1. 4L-WS₂ (AbA BcB AbA BaB), stacking notation starts at the bottom, capitals mark anions: r²SCAN+rVV10 lattice parameter fixed to that of the isolated monolayer 3.173 Å
2. a 5-layer stack of MoS2 in AbA CaC BcB CbC BcB stacking, sites lettered from the bottom, anions in capitals: optB86b-vdW (remark: not checked against measurements) lattice parameter fixed to that of the isolated monolayer 3.161 Å, interlayer adhesion energy per interface 25.28 meV/Å², electrostatic potential jump from the vacuum below to the vacuum above 118.6 mV, P_2D (out of plane, positive upward) 1.050 pC/m